Simulation summary

According to PBE, rock-salt niobium(III) nitride (at p = 7.5 GPa) has a mean magnitude of the group velocity on the Fermi surface of 8.841 10⁵ m/s.
At the PBEsol level, NiFe (R-3m) (remark: doubtful) shows a mean magnitude of the group velocity on the Fermi surface of 3.415 10⁵ m/s.